Within GGA-PBEsol, Al6 B1 Ga1 P8 (space group No. 216) is found to have a H_V (empirical estimate) of 7.817 GPa, an isotropic aggregate V_P of 7.782 km s⁻¹, a polycrystalline transverse sound velocity of 4.420 km s⁻¹ and a Debye temperature derived from elastic moduli of 546.4 K.
Al substituting for Zn (next to 1 S and 3 Se) in Zn2SSe (space group P3m1) (1 in 18) was studied in HSE, where its maximum local spin moment equals 0.032 Bohr magnetons.
Within BLYP, an atomically thin sheet of Hf1 S4 V1 is found to have a net magnetization of 0.17 μ_B/atom.
Within SevenNet-0 (machine-learned potential), KMg4AsO3 (space group P-6m2) is found to have a G_Hill of 20.73 GPa, a Young's modulus (Voigt–Reuss–Hill average) of 54.22 GPa, an elastic stiffness c11 of 122.5 GPa, an elastic stiffness c12 of 64.97 GPa, an elastic stiffness c13 of 19.30 GPa and an elastic stiffness c33 of 45.83 GPa.